First-principles data

r2SCAN+rVV10 and r2SCAN predicts that Ag₂In₂SeS₃ (space group C2, no. 5) has a vibrational frequency with the highest IR intensity of 317 cm-1, an intensity of the strongest IR band of 368 km/mol, a total infrared intensity of 1924 km/mol and a highest LO frequency of the IR-active modes of 342 cm-1.